Calculated properties

According to HSE06 (partly with r2SCAN force constants) + T-matrix, V_Ga in wurtzite GaN (P6₃mc) (in the q = -3 charge state) (remark: not checked against measurements; the defect's scattering is probably a little low; a charged defect's resonance can depend on the cell's size; a lower structure may have been missed; this charge state may not be the stable one) has a ν_res, lowest resonant scattering frequency of phonons, sharp or broad, from phase shifts of 4.2 THz.

According to r2SCAN + T-matrix, an iodine atom occupying a carbon lattice site in 3C-SiC (in the q = +3 charge state) (remark: not checked against measurements; the defect's scattering is probably a little low; a charged defect's resonance can depend on the cell's size) has a ν_res, lowest resonant scattering frequency of phonons, sharp or broad, from phase shifts of 4.1 THz.

According to r2SCAN + T-matrix, a scandium atom occupying a silicon lattice site in beta-Si₃N₄ (in the q = -1 charge state) (remark: not checked against measurements; the defect's scattering is probably a little low; a charged defect's resonance can depend on the cell's size; this method makes the pure crystal's conductivity far too high) has a ν_res, lowest resonant scattering frequency of phonons, sharp or broad, from phase shifts of 4.9 THz.

According to PBEsol (partly with r2SCAN force constants) + T-matrix, a sodium atom occupying a gallium lattice site in zinc-blende GaSb (F4̄3m) (net charge -2, off-centre Na in the optimised geometry, akin to an interstitial with an adjacent vacancy) (remark: not checked against measurements; the defect's scattering is probably a little low; a charged defect's resonance can depend on the cell's size; from a small supercell, whose images affect the defect strongly; the host's gap nearly or wholly closes in this functional) has a ν_res, lowest resonant scattering frequency of phonons, sharp or broad, from phase shifts of 1.2 THz.

At the r2SCAN + T-matrix level, a substitutional strontium atom in diamond-cubic Ge (Fd3̄m) (net charge -2, off-centre Sr in the optimised geometry, akin to an interstitial with an adjacent vacancy) (remark: not checked against measurements; rough, as an atom is too loosely held to be harmonic) shows a ν_res, lowest resonant scattering frequency of phonons, sharp or broad, from phase shifts of 0.87 THz.

According to HSE06 (partly with r2SCAN force constants) + T-matrix, a molybdenum atom occupying an aluminum lattice site in alpha-Al₂O₃ (R3̄c) (in the q = +3 charge state) (remark: not checked against measurements; the defect's scattering is probably a little low; a charged defect's resonance can depend on the cell's size) has a ν_res, lowest resonant scattering frequency of phonons, sharp or broad, from phase shifts of 4.1 THz.

According to HSE06 (partly with r2SCAN force constants) + T-matrix, a lead atom occupying a gallium lattice site in monoclinic Ga₂O₃ (defect with net charge +1 on a six-coordinate (octahedral) Ga site) (remark: not checked against measurements; the defect's scattering is probably a little low; a charged defect's resonance can depend on the cell's size) has a ν_res, lowest resonant scattering frequency of phonons, sharp or broad, from phase shifts of 2.3 THz.

According to HSE06 (partly with r2SCAN force constants) + T-matrix, a calcium atom occupying a silicon lattice site in zinc-blende Ge₀.₅Si₀.₅ (ordered supercell, defect charge -2, Ca displaced from the lattice site after relaxation) (remark: not checked against measurements; from a small supercell, whose images affect the defect strongly; the real, disordered material conducts heat much less well) has a ν_res, lowest resonant scattering frequency of phonons, sharp or broad, from phase shifts of 1.9 THz.

According to HSE06 (partly with r2SCAN force constants) + T-matrix, Sb on Zn's site in zinc-blende ZnSe (F-43m) (charge +1) (remark: not checked against measurements; the defect's scattering is probably a little low; a charged defect's resonance can depend on the cell's size; from a small supercell, whose images affect the defect strongly) has a ν_res, lowest resonant scattering frequency of phonons, sharp or broad, from phase shifts of 1.1 THz.

According to PBEsol (partly with r2SCAN force constants) + T-matrix, a tantalum atom occupying an aluminum lattice site in w-AlN (in the q = +2 charge state) (remark: not checked against measurements; the defect's scattering is probably a little low; a charged defect's resonance can depend on the cell's size) has a ν_res, lowest resonant scattering frequency of phonons, sharp or broad, from phase shifts of 3.1 THz.

According to PBEsol (partly with r2SCAN force constants) + T-matrix, a tungsten atom occupying a gallium lattice site in zinc indium gallium oxide (ZnInGaO₄) (R3m) (ordered host, defect in charge state +3) (remark: not checked against measurements; the defect's scattering is probably a little low; a charged defect's resonance can depend on the cell's size; the real, disordered material conducts heat much less well) has a ν_res, lowest resonant scattering frequency of phonons, sharp or broad, from phase shifts of 2.4 THz.

According to r2SCAN + T-matrix, a silicon interstitial defect in zinc-blende GaAs (zero net charge) (remark: not checked against measurements; its structure depends on the supercell's size) has a ν_res, lowest resonant scattering frequency of phonons, sharp or broad, from phase shifts of 1.1 THz.